crystal  space group  method  remark  calculated band gap Eg [eV]  measured
trigonal Pu2InBr6  P-31m  HSE  -  0.6  -
triclinic C12H13Cl3N4O  P-1  r2SCAN+rVV10  -  1.9  -
triclinic C15H18O4S  P-1  HSE  -  5.0  -
monoclinic TmEr2Na3O6  C2/m  HSE  4f levels left out  5.9  -
tetragonal Ti4CaO9  P4/n  HSE  -  4.4  -
rhombohedral MoV2TiO6  R3  HSE  -  1.6  -
In2Te3  Cm  HSE  -  0.7  In2Te3 (ZnS type, F-43m): band gap 1.02 eV (298 K)
orthorhombic Cu2Pd5Fe  Fmm2  r²SCAN  -  0.0  -
monoclinic Fe2AgCl8  C2/m  HSE  -  1.2  -
orthorhombic SbSeBr  Pnma  r2SCAN+rVV10  -  1.6  band gap 1.84 eV (SbSI type)
triclinic Mo6V12Ti  P-1  r²SCAN  -  0.0  -
monoclinic Ti3Ba2Se8  C2/m  HSE  -  1.1  -
cubic RhAgF6  Fm-3m  r²SCAN  -  0.1  -
tetragonal In4SbTe3  I4/mmm  r2SCAN+rVV10  -  0.0  -
orthorhombic Ta2GaF11  Ibam  HSE  -  4.5  -
jarosite-type KFe3Se2O14H6  -  r2SCAN+U  -  2.2  -